DFT results

B47C7N41H5 glass (at.%, density 2.951 g/cm³) by r2SCAN+rVV10 (remark: a learned potential made the glass; this method failed its lab check; its conductivities tend to be low) => k_AF (T = 300 K) 2.06 W/(m·K), heat diffusivity at 300 K 0.862 mm²/s
(Ta2O5)0.93(Lu2O3)0.07 glass by r2SCAN+rVV10 (remark: a learned potential made the glass; this method failed its lab check; its conductivities tend to be low) => k_AF (T = 300 K) 0.670 W/(m·K), heat diffusivity at 300 K 0.303 mm²/s